Calculated properties

transition-state theory on HSE06-D3(BJ)//r2SCAN+rVV10 predicts that the reaction HfCl4 → HfCl3* + Cl* at a full inhibitor layer of 1,2,4-triazole (bound by triazole + OH* → C2H2N3* + H2O; 4.2 per nm²) on a-HfO$_{2}$ with an OH site density of 6.7 sites/nm² (A = 1.19 nm², P = 10 Pa) (remark: not checked against measurements; one patch of a glass that a learned potential made; with estimated vibrations) has a log10 of the rate constant from the adsorbed state in s⁻¹ at 250 °C of -10.2.